Calculated properties

CuPtNi$_{2}$Al$_{2}$ [Amm2], +0.8% [001] uniaxial strain by EAM (force field) -> volume 13.3 Å³ per atom
Hf$_{3}$Rh [Pm$\bar{3}$n] by HSE (remark: doubtful: it includes the strain energy of another functional's geometry) -> formation energy -0.33 eV atom⁻¹